DFT results

Within DFT (r2SCAN), an O interstitial defect near the HfO2–GaN(0001) interface (0.3 Å into the GaN from interface 1, the Ga face, (0001), of GaN against HfO2, bonded to 1 Ga + 1 N at charge 0, bonded to 1 Ga + 2 Hf at charge -2) (remark: one site in one model; a metastable level in HSE06; the defect moves or rebonds away from this site; its depth differs with its charge; the same calculation in HSE06 missed its lab check) is found to have an E(0/-1) − E_V, with E_V of GaN of 0.98 eV and an E(-1/-2) − E_V, with E_V of GaN of 0.10 eV.
an N vacancy near the interface of SiO2 on the polar faces of GaN (3.9 Å from the SiO2/Ga-face GaN(0001) interface (interface 1), on the GaN side) was studied in TASK (remark: one site in one model; a metastable level in HSE06; the same calculation in HSE06 missed its lab check), where its E(+3/+2) − E_V, with E_V of GaN equals 0.11 eV.
Within HISS, F on N's site with added H near the interface of Al2O3 on GaN(0001) (4.7 Å from the Al2O3/Ga-face GaN(0001) interface (interface 1), on the GaN side) (remark: one site in one model; a metastable level in HSE06; its depth differs with its charge; the same calculation in HSE06 missed its lab check) is found to have an E(+3/+2) − E_V, with E_V of GaN of 3.06 eV and an E(+2/+1) − E_V, with E_V of GaN of 0.51 eV.
a Ga dangling bond (backed by three N) with added O near the interface of Si3N4 on the polar faces of GaN (0.6 Å into the GaN from interface 1, the Ga face, (0001), of GaN against Si3N4) was studied in HISS (remark: one site in one model; a metastable level in HSE06; a lower structure may be missing; the passivant also bonds to other atoms; the defect moves or rebonds away from this site; the same calculation in HSE06 missed its lab check), where its E(+1/0) − E_V, with E_V of GaN equals 1.90 eV.
Within HISS, an Al vacancy near the interface of pseudomorphic Al0.25Ga0.75N on GaN(0001) (3.5 Å into the Al0.25Ga0.75N from interface 2, the N face, (000-1), of GaN against Al0.25Ga0.75N, at a site bonded to 4 N) (remark: one site in one model; the same calculation in HSE06 missed its lab check) is found to have an E(0/-1) − E_V, with E_V of GaN of 1.63 eV, an E(-1/-2) − E_V, with E_V of GaN of 2.19 eV and an E(-2/-3) − E_V, with E_V of GaN of 2.63 eV.
oxygen vacancy (V_O) in the vicinity of the Al2SiO5/GaN(0001) interface (3.3 Å from interface 2 into the amorphous Al2SiO5, N-polar (000-1) GaN/Al2SiO5 interface, site with 1 Al + 1 Si neighbours) was studied in TASK (remark: one site in one model; a metastable level in HSE06; a nearby site is lower; a lower state of another sort isn't counted; the same calculation in HSE06 missed its lab check), where its E(+1/0) − E_V, with E_V of GaN equals 1.50 eV.